- unpassivated germanium (100) in the p(2×2) tilted-dimer structure, O atom (bonded to C, and to Ge of the surface) of intact adsorbed HCOOH, coverage 0.78 × 10¹⁴ cm⁻²: HSE06 ΔSCF on r²SCAN+rVV10 geometries (remark: less sure, as electrons probably drifted into a level that the hole pulls down) O 1s BE (vs. E_vac of the adsorbate-free surface, one-point calibration to experiment) 537.94 eV